Calculated properties

Task: estimate the rev-vdW-DF2 result for trigonal Ge2SbGaTe5 (space group P3m1).
Answer: calculated band-gap energy 0.00 eV

Q: What does PBE give for Ga substituting for Si (site 1 of 2) in HfZrSi2O8 (space group I-4) (1 in 4)?
A: The lattice constant a is 4.822 Å, the length of lattice vector c is 10.58 Å, the mean distance between the dopant and its 4 nearest neighbours is 1.860 Å and the relative change in volume per atom is 2.771 %.